DFT results

r²SCAN on r²SCAN+rVV10 geometries gives a free-standing (011) film of 8 cation layers cut from polar orthorhombic (Pca21) Hf0.5Zr0.5O2 (polar axis c, Hf and Zr in alternate planes, at -3% biaxial strain, bare) (remark: not checked against measurements; it may have no barrier to the lower form; only metastable) a vacuum level offset ΔE_vac (positive polar face minus negative polar face) of -1.43 eV.